Calculated properties

At the r2SCAN meta-GGA level, a random alloy of GaP0.893As0.107 (P63mc) shows a mixing energy of 2.3 meV/atom, an interaction parameter of mixing Ω_mix of 0.049 eV per shared site, a ρ of 4.27 g cm⁻³ and a volume in excess of the Vegard's law prediction of -0.1 %.

At the r2SCAN+rVV10 level, a chemically disordered alloy of TixZr1−xS3 (x = 0.233) (P21/m) shows a mixing energy of 6.6 meV/atom, an interaction parameter of mixing Ω_mix of 0.148 eV per shared site, a ρ of 3.60 g cm⁻³ and a volume in excess of the Vegard's law prediction of 0.3 %.